Simulation summary

Compound & Space group & Case & Functional & Remark & Result & experiment \\
\hline
TiHf2NbO8 & Pmmm, orthorhombic & - & PBEsol & - & calculated band gap 0.0 eV & - \\
ordered Sn0.125Si0.375Ge0.5 & Cm, monoclinic & neutral antisite Si on the Ge sublattice (site 2 of 4), calculated in a cell of 32 atoms & WC & - & calculated gap between filled and empty levels 0.058 eV & - \\
Fe2Co4InSb & R-3m, rhombohedral & Sn substitutional on In, 1 of 4 replaced & PBE & - & lattice constant a 4.245 Å; lattice constant c 20.75 Å; mean distance from the doped site to its 14 nearest neighbours 2.764 Å; change in volume per atom 0.018 % & - \\
MoSi3C4 & P3m1, trigonal & neutral C vacancy defect (site 3 of 4), 32 atoms per supercell, pure elements as reference & PET-MAD-S 1.6 (machine-learned potential) & - & formation energy 0.7 eV & - \\
cubic BaSnO3 & - & Pb substitutional on Ba, 1 of 7 replaced & PET-OMAD-S (machine-learned potential) & - & substitution energy 4.3 eV & - \\
NbSeSBr2 & P-1, triclinic & - & PBE+D3(BJ) & doubtful & mean electron effective mass 1.92 m_e & - \\
B1 LiCl & - & (110) slab, 12.6 Å thick film & HSE06@PBE & - & calculated smallest direct gap 6.373 eV & bulk LiCl (NaCl structure, Fm-3m): band gap = 9.3 eV \\
Mg2Zn2STe3 & Cm, monoclinic & (010) slab, 10.6 Å thick film & PBEsol & - & surface energy 0.3 J/m2 & - \\
MoNbS2Se2 & P-6m2, hexagonal & neutral antisite Se on the S sublattice, 24 atoms per supercell, pure elements as reference & PBE+D3(BJ) & - & formation energy 0.4 eV & - \\
ordered In0.5Al0.5O & P6_3/mmc, hexagonal & neutral Al vacancy defect, 32 atoms per supercell, pure elements as reference & PBE+D3(BJ) & doubtful: it includes the strain energy of another functional's geometry & formation energy 10.8 eV & - \\
Fe2Pt3Ni3 & P4mm, tetragonal & Au substitutional on Ni (next to 4 Fe, 6 Ni and 2 Pt), 16.7% Au substitution & WC & - & density of states within about 0.4 eV of the Fermi level 0.945 states/eV per atom; spin polarisation near the Fermi level -50.17 %; net spin moment of the cell 18.11 μB; largest spin moment on one atom 3.088 μB & - \\
SiGe5N8 & Cc & S substituting for N (site 6 of 8), 1 in 16 & PBE+D3(BJ) & - & calculated widest gap near the Fermi level 2.357 eV; calculated gap between filled and empty levels 0.000 eV & - \\